Computed values

formula & symmetry & system & functional & remark & result \\
\hline
rutile GeO2 & P42/mnm & Ga on Ge's site, in its lowest form at each charge & HSEsol & not checked against measurements & lowest eigenvalue of the elastic dipole tensor in charge state -1, with the Fermi level at the VBM (positive for lattice expansion) 2.2 eV; median eigenvalue of P$_{ij}$ for q = -1 and E$_F$ = E$_v$ (positive = lattice expansion) 5.9 eV; highest elastic dipole principal value for the defect with charge -1, Fermi level at the top of the valence band (expansion positive) 7.4 eV \\
amorphous InGaZnO$_4$ cooled from the melt at 270 K/ps & - & O atom (bonded to 2 In and 1 Ga; to 3 In and 1 Ga without the defect; 2.34 Å from the defect) at an O vacancy holding two H (charge 0; as two H on metals; the missing O was bonded to 2 In and 1 Ga; nearest metals Ga at 1.8 Å, In at 2.3 Å, Zn at 2.8 Å, In at 2.9 Å and Zn at 3.5 Å) & HSE06 on r2SCAN geometries & such values missed their lab check; a learned potential made the glass; includes a lasting rearrangement of the glass & ¹⁷O C_Q 5.56 MHz \\
zirconium substituted on the hafnium site at the 180° domain wall on (100) in ferroelectric Pca2_1 HfO$_2$ & - & tetragonal order retained and polar layers in registry across the DW, defect charge 0, site (0.5, 0, 0.5) of the nonpolar reference cell, 1 defect/51 Å² of DW, DW propagation by intra-tetrahedral O displacement & r2SCAN+rVV10 & not checked against measurements; depends on the cell's width & domain-wall motion barrier without the defect, for the same wall area 0.308 eV \\
CH$_2$CCH(a) → CHCCH(a) + H(a) on the Rh(211) facet & - & - & optB88-vdW//rev-vdW-DF2 & the same calculation in rev-vdW-DF2 missed its lab check & forward barrier E$_a$,fwd, referenced to the adsorbed reactant 0.62 eV \\
gas-phase reaction WF6 + C6H5OH → W(OC6H5)F5 + HF & - & second reactant: a molecular model of a phenolic hydroxyl; surface modeled: an oxidised carbon mask, or a resist & r2SCAN-D4//ωB97X-D3(BJ) & not checked against measurements & Δ‡H at 298 K (singlet PES, referenced to separated reactants) 59.6 kJ mol⁻¹ \\
initially bare Ag(111), after adsorbing 3.5 I per nm² & - & removal of one surface atom as Ag(g), 0.86 nm² cell & r2SCAN+rVV10 & not checked against measurements; an upper bound & energy cost of removal at the easiest site found, with any ligands abstracted from the surface 3.56 eV \\
RuF5* + H* → RuF4* + HF* on Ru(0001) & - & - & harmonic transition-state theory on r2SCAN+rVV10//rev-vdW-DF2 & the same calculation in rev-vdW-DF2 missed its lab check on barriers; probably too high; only an estimate, as no saddle converged & log10 of the site-normalized forward rate constant in s⁻¹ at unit coverages, 200 °C -1.7; log10 of the site-normalized forward rate constant in s⁻¹ at unit coverages, 300 °C 1.0; log10 of the site-normalized forward rate constant in s⁻¹ at unit coverages, 400 °C 2.9; log10 of the backward rate constant in site⁻¹ s⁻¹ at 300 °C and unit coverages 4.2 \\
antiparallel bilayer of InSe in AbbA BaaB stacking & - & atomic planes listed from the bottom, A/B/C for anions and a/b/c for cations & HSE06 on r2SCAN+rVV10 geometries & not checked against measurements & E$_{VBM}$ relative to the top-surface vacuum level, at k = Γ + 0.15(K − Γ) -6.178 eV; layer-projected weight of the valence band maximum (VBM) on layer 1 from the bottom 50 %; layer-projected weight of the valence band maximum (VBM) on layer 2 from the bottom 50 %; E$_C$(Γ) − E$_{vac}$,top -4.287 eV; fraction of the CBM state localized on layer 1 from the bottom 50 %; fraction of the CBM state localized on layer 2 from the bottom 50 % \\
splitting of surface-bound Mo(NH)F into surface-bound Mo(NH) and one fluorine adatom on the (001) face of beta-Mo$_2$N terminated by molybdenum and nitrogen & - & - & harmonic transition-state theory on RPBE//rev-vdW-DF2 & - & log10(k$_f$/s⁻¹) at 200 °C -1.0; log10(k$_f$/s⁻¹) at 300 °C 1.4; log10(k$_f$/s⁻¹) at 400 °C 3.1 \\
SiHCl$_3$(ads) → SiCl$_3$(ads) + H(ads) on Si-terminated CoSi$_2$(111) & - & - & harmonic transition-state theory on RPBE//rev-vdW-DF2 & - & log10 of the backward rate constant in site⁻¹ s⁻¹ at 300 °C and unit coverages 1.3; log10 of the reaction probability per gas-surface collision at 300 °C -11.6 \\
CHCHCHCCH* dissociation into CHCHCH* and CHC* on the Hf/N-terminated HfN(100) surface & - & - & rev-vdW-DF2 & this method missed its lab check; the program warned about an electronic state & forward barrier E$_a$,fwd, referenced to the adsorbed reactant 0.87 eV \\
hexagonal PTi & P6$_3$/mmc & r2SCAN-relaxed structure & r2SCAN + Boltzmann transport with a constant mean free path & this method missed its lab check; the mean Hall coefficient's sign depends on the scattering that is assumed; the bands' parts of the mean Hall coefficient nearly cancel, so unequal scattering could change even its sign & ordinary R$_H$ at 295 K (H ∥ a, low-field limit, negative if electron-like) 0.175 ×10⁻¹⁰ m³/C; low-field ordinary Hall coefficient R$_H$ at 295 K for B ∥ c -2.17 ×10⁻¹⁰ m³/C; orientationally averaged weak-field ordinary Hall coefficient at 295 K -0.606 ×10⁻¹⁰ m³/C \\
the reaction SiH2N(CH3)2* → SiHN(CH3)2* + H* on Si-terminated tetragonal WSi2(112) & - & - & r2SCAN+rVV10//rev-vdW-DF2 & the same calculation in rev-vdW-DF2 missed its lab check & forward barrier E$_a$,fwd, referenced to the adsorbed reactant 0.51 eV \\
PF$_2$* on mixed Ru/Si-terminated RuSi(110) (CsCl structure) & - & - & rev-vdW-DF2 & - & nearest surface Ru distance from adsorbate P 2.29 Å; length of the F–P bond in the adsorbed state 1.60 Å \\
c-BP & - & Ni$_{i}$, neutral defects at 1e20 cm⁻³ & HSE06 (partly with r2SCAN force constants) + T-matrix and Boltzmann transport & the same calculation in r2SCAN missed its lab check & lattice contribution to the thermal conductivity at 200 K 339 W/mK; lattice contribution to the thermal conductivity at 400 K 187 W/mK; lattice contribution to the thermal conductivity at 600 K 133 W/mK \\
amorphous phase of In-Ga-Zn-O with 4:1:1 cation stoichiometry & - & O atom (bonded to 2 In and 1 Ga; to 3 In and 1 Ga without the defect; 2.66 Å from the defect) at an O vacancy holding one H (charge -1; as H on metal; the missing O was bonded to 2 In, 1 Ga and 1 Zn; nearest metals Zn at 1.8 Å, In at 1.8 Å, Zn at 2.5 Å, In at 2.7 Å and In at 3.5 Å) & DFT-r2SCAN & not checked against measurements; a learned potential made the glass; it may ionize in a larger cell; metals trap two of the electrons, and in HSE06 such forms are almost never as stable as charge +1; without the cell's charged background, about 0.2 eV higher per unit of positive charge; with the core hole its sign may differ & ΔE$_B$(O 1s, initial state) with respect to the pristine-film O average -0.42 eV; O 1s binding energy shift without final-state effects, relative to the same atom in the absence of the defect 0.04 eV \\